crystal  space group  case  method  remark  result
Pd3Cu2  P4/mmm  (101) surface, 10.8 Å film  r2SCAN  doubtful  density of states N(E) averaged over approximately EF ± 0.2 eV 0.848 states/eV per atom
Mo₂C (dimolybdenum carbide)  -  film, in (112̄0) orientation,, thickness ~10 Å, W replacing the outermost Mo atoms  vdW-DF3-opt2  -  density of states N(E) averaged over approximately EF ± 0.2 eV 0.779 states/eV per atom
rhombohedral Sc₃HfPd₄  R3̄m  (112̄0) slab, 9.3 Å thick film  PBEsol  -  density of states N(E) averaged over approximately EF ± 0.2 eV 0.781 states/eV per atom
tetragonal MgZrRh  P4/nmm  (100) slab, 16.2 Å thick film  LDA  -  density of states N(E) averaged over approximately EF ± 0.2 eV 0.666 states/eV per atom
CsCl-type VRu  -  -  HSE12s  -  density of states N(E) averaged over approximately EF ± 0.2 eV 1.261 states/eV per atom; average vF 3.902 10⁵ m/s
hexagonal TaWGe  P6̄2m  (101̄0) slab, 12.2 Å thick film  HSE06  -  density of states N(E) averaged over approximately EF ± 0.2 eV 0.398 states/eV per atom
MgGa  Cmcm  -  optB86b-vdW  -  density of states N(E) averaged over approximately EF ± 0.2 eV 0.310 states/eV per atom; average vF 9.572 10⁵ m/s
triclinic Ti₅Mo  P1̄  (110) slab, 5.3 Å thick film  HSE06  -  density of states N(E) averaged over approximately EF ± 0.2 eV 0.794 states/eV per atom
V2RhPd2  I4/mmm  (001) surface, 9.4 Å film  HSE06  -  density of states N(E) averaged over approximately EF ± 0.2 eV 0.453 states/eV per atom
Ca2PtPd  Fm-3m  (110) surface, 9.7 Å film  r2SCAN  doubtful  density of states N(E) averaged over approximately EF ± 0.2 eV 0.318 states/eV per atom
MnPdNiGa  I-4m2  (100) surface, 9.5 Å film  r2SCAN  -  density of states N(E) averaged over approximately EF ± 0.2 eV 0.526 states/eV per atom; spin polarization ratio near the Fermi energy -15.32 %; max. atomic spin moment ms 4.367 μB
Au5Ag6Ga  -  (001) film, about 12 Å thick ({110} on the underlying tetragonal axes), with In for the outermost Ag  PBEsol  doubtful  density of states N(E) averaged over approximately EF ± 0.2 eV 0.360 states/eV per atom
tetragonal Sc₂NbSi₂  P4/mbm  (100) slab, 13.7 Å thick film  r2SCAN+SOC  -  density of states N(E) averaged over approximately EF ± 0.2 eV 0.929 states/eV per atom
tetragonal Rh₂In₂Sn  P4/mbm  (101) slab, 11.4 Å thick film  LDA  -  density of states N(E) averaged over approximately EF ± 0.2 eV 0.524 states/eV per atom
hexagonal Mg₃Pt₂PdGa₃  P6̄2m  (101̄0) slab, 12.0 Å thick film  r2SCAN+D3(BJ)-ATM  doubtful  density of states N(E) averaged over approximately EF ± 0.2 eV 0.358 states/eV per atom
orthorhombic ScZnSn  Pnma  (010) slab, 8.6 Å thick film  LDA  -  density of states N(E) averaged over approximately EF ± 0.2 eV 0.675 states/eV per atom
Sr₃Rh₄Zn₂  -  film, in (001) orientation,, film thickness ~8 Å, plane indexed on the ordered lattice, Ir replacing the outermost Rh atoms  LDA (VWN)  doubtful  density of states N(E) averaged over approximately EF ± 0.2 eV 1.131 states/eV per atom
tetragonal NbRh₂Zn  I4/mmm  (100) slab, 6.1 Å thick film  HISS  -  density of states N(E) averaged over approximately EF ± 0.2 eV 0.687 states/eV per atom
hexagonal TaCu₂  P6/mmm  (112̄0) slab, 4.2 Å thick film  rev-vdW-DF2  -  density of states N(E) averaged over approximately EF ± 0.2 eV 1.134 states/eV per atom
orthorhombic AuAg₄Sn  Amm2  (110) slab, 7.7 Å thick film  BEEF-vdW  doubtful: the cells may differ in a second way, such as a distortion that only some of them made, so their differences needn't come from the stated change  density of states N(E) averaged over approximately EF ± 0.2 eV 0.345 states/eV per atom
tetragonal CrAu₈  I4/mmm  (110) slab, 12.2 Å thick film  r2SCAN+rVV10  -  density of states N(E) averaged over approximately EF ± 0.2 eV 0.319 states/eV per atom; spin polarization ratio near the Fermi energy 14.84 %; max. atomic spin moment ms 3.938 μB
Ba3Pd7In2  -  (100) film, about 14 Å thick (on the ordered crystal's own axes), with Ga for the outermost In  PBEsol  doubtful: a label or description may not fit the structure that was computed  density of states N(E) averaged over approximately EF ± 0.2 eV 0.455 states/eV per atom
cubic NiSi₂ (nickel disilicide)  Fm3̄m  (311) slab, 4.9 Å thick film  HSE06  -  density of states N(E) averaged over approximately EF ± 0.2 eV 0.304 states/eV per atom
Ta₄Co₅  -  film, in (100) orientation,, around 12 Å thick, {110} surface in the parent cubic setting, substitutional Ru on the outermost Co sites  HSE06  -  density of states N(E) averaged over approximately EF ± 0.2 eV 0.521 states/eV per atom
cubic FeCoGaSi  F4̄3m  -  HSE06  -  density of states N(E) averaged over approximately EF ± 0.2 eV 0.332 states/eV per atom; average vF 2.077 10⁵ m/s
Mn2Bi3  R-3c  (0001) surface, 8.7 Å film  HSE12  -  density of states N(E) averaged over approximately EF ± 0.2 eV 0.421 states/eV per atom; spin polarization ratio near the Fermi energy -2.11 %; max. atomic spin moment ms 4.662 μB
orthorhombic TaAlB  Cmcm  (100) slab, 4.9 Å thick film  r2SCAN  -  density of states N(E) averaged over approximately EF ± 0.2 eV 0.567 states/eV per atom
tetragonal ScRh₄  I4/m  (110) slab, 12.9 Å thick film  LDA  -  density of states N(E) averaged over approximately EF ± 0.2 eV 1.356 states/eV per atom
trigonal IrCo  P3̄m1  -  r2SCAN  -  density of states N(E) averaged over approximately EF ± 0.2 eV 0.932 states/eV per atom; average vF 3.713 10⁵ m/s; spin polarization ratio near the Fermi energy -7.99 %; max. atomic spin moment ms 2.012 μB
tetragonal TiVAs  P4/nmm  -  PBEsol  -  density of states N(E) averaged over approximately EF ± 0.2 eV 0.800 states/eV per atom
rhombohedral Ta₂Mo₅  R3̄m  (101̄1) slab, 3.8 Å thick film  HSE06  -  density of states N(E) averaged over approximately EF ± 0.2 eV 0.844 states/eV per atom
monoclinic TlFeS₂  C2/m  (100) slab, 10.1 Å thick film  LDA  not the ground state; doubtful  density of states N(E) averaged over approximately EF ± 0.2 eV 0.725 states/eV per atom